Calculated properties

r2SCAN+rVV10 gives Sn3Te2Se [Immm] a real part of the relative permittivity at 633 nm of -12 and an imaginary part of the dielectric constant at a wavelength of 633 nm of 57. HSE06 predicts that Sr4SiAs4 [P-43n] has a theoretical electronic band gap of 1.73 eV. r²SCAN predicts that zircon-type HoVO4 has an E_f of -3.32 eV atom⁻¹. r2SCAN+U gives CsMo2O2(PO4)(P2O7) [P21] an energy above the ground-state hull of 0.0 meV atom⁻¹ and a crystallographic density Dx of 3.47 g/cm^3. r²SCAN predicts that YHfP2 [R-3m] (remark: metallic, and in good metals electrons carry most of the heat) has a Wiedemann–Franz estimate of κe at T = 300 K of 39 W/(m K), a ratio of bulk to shear moduli (K/G) of 1.50, a longitudinal wave speed cL of 5.73 km s⁻¹, a transverse elastic wave velocity vt of 3.40 km s⁻¹, an average speed of sound of 3.77 km s⁻¹, a Debye temperature TD of 413 K and a minimum lattice contribution to the thermal conductivity of 0.95 W/(m K). r²SCAN predicts that YIr4Zn8 [I4/mmm] has an electric field gradient (EFG) Vzz at yttrium nuclei of 6.07 ×10²¹ V/m² and an asymmetry parameter η of the Y EFG tensor of 0.00. r2SCAN+U+rVV10 gives VNCl4 [P-1] an E_f of -0.69 eV atom⁻¹. r²SCAN predicts that Y3IrGa5 [P-62m] has a bulk modulus of 96 GPa. HSE06 gives CsCdPuSe3 [Cmcm] a theoretical Eg^dir of 2.43 eV. r2SCAN+rVV10 predicts that KGdS2 [R-3m] has a bulk modulus of 48 GPa. r²SCAN predicts that Li4PtRuO6 [C2] has an electron effective mass m* of 7.60 m_e. r²SCAN gives Sr8Pd5Pt [I-4] an E_f of -0.56 eV atom⁻¹.